TlKTe2 (#140) / mBJ / theoretical difference between the lowest direct gap and the fundamental band gap in mBJ: 0.29 eV
Ga5NiNp (#123) / DFT-r2SCAN / density: 8.85 g/cm^3 / decomposition energy (negative if stable): -8 meV atom⁻¹ / cohesive energy per atom: 3.75 eV per atom / density of states at the Fermi level: 0.33 per eV per atom